Simulation summary

melt-quenched amorphous InGaZnO4 (quench rate 3 K/ps), Zn atom (neighbours O at 1.90, 1.98 and 2.04 Å; H at 1.74 Å; nearest metal Ga at 2.85 Å; 1.74 Å from the defect) at an O vacancy holding one H (charge +1; as H on metal; the missing O was bonded to 2 In and 1 Zn; nearest metals Zn at 1.8 Å, In at 2.1 Å, In at 2.1 Å, Ga at 3.3 Å and Zn at 3.5 Å) by DFT (r2SCAN) (remark: such values missed their lab check; a learned potential made the glass) → ⁶⁷Zn quadrupolar coupling constant C_Q 24.4 MHz, asymmetry parameter of the nuclear quadrupole interaction 0.62
amorphous In-Ga-Zn oxide (In:Ga:Zn = 1:3:6), Zn atom (bonded to 3 O and 1 H; to 4 O without the defect; 1.78 Å from the defect) at an O vacancy holding two H (charge +2; as one H on metal and a hydroxyl; the missing O was bonded to 1 Ga and 3 Zn; nearest metals Ga at 1.7 Å, Zn at 2.0 Å, Zn at 2.1 Å, Zn at 2.4 Å and Ga at 3.3 Å) by LAK on r2SCAN geometries (remark: such values missed their lab check; a learned potential made the glass; includes a lasting rearrangement of the glass; the sign means little, as η is near 1) → ⁶⁷Zn quadrupolar coupling constant C_Q 28.9 MHz
amorphous In-Ga-Zn oxide (In:Ga:Zn = 2:1:1), Zn atom (bonded to 4 O at 1.89 to 2.05 Å), defect-free, quenched sample 7 by DFT (r2SCAN) (remark: such values missed their lab check; a learned potential made the glass) → ⁶⁷Zn quadrupolar coupling constant C_Q 24.4 MHz, asymmetry parameter of the nuclear quadrupole interaction 0.51
amorphous In-Ga-Zn oxide (In:Ga:Zn = 2:1:3), Zn atom (bonded to 4 O; 2.56 Å from the defect) at interstitial H (charge -1; as a hydroxyl; nearest metals Zn at 2.4 Å, Zn at 2.6 Å, In at 2.7 Å, In at 2.7 Å and Zn at 2.8 Å) by LAK on r2SCAN geometries (remark: such values missed their lab check; a learned potential made the glass; it may ionize in a larger cell; metals trap two of the electrons, and in HSE06 such forms are almost never as stable as charge +1; includes a lasting rearrangement of the glass) → ⁶⁷Zn quadrupolar coupling constant C_Q 14.3 MHz
a-In–Ga–Zn–O with cation ratio In:Ga:Zn = 1:1:4, Zn atom (bonded to 4 O at 1.89 to 2.02 Å), quenched structure 4, no defects by LAK on r2SCAN geometries (remark: such values missed their lab check; a learned potential made the glass) → ⁶⁷Zn quadrupolar coupling constant C_Q -13.4 MHz
amorphous ternary oxide containing indium and zinc in a mole ratio of 1 to 3, Zn atom (bonded to 4 O at 1.91 to 2.06 Å), quenched structure 1, no defects by DFT (r2SCAN) (remark: such values missed their lab check; a learned potential made the glass) → ⁶⁷Zn quadrupolar coupling constant C_Q -21.6 MHz, asymmetry parameter of the nuclear quadrupole interaction 0.83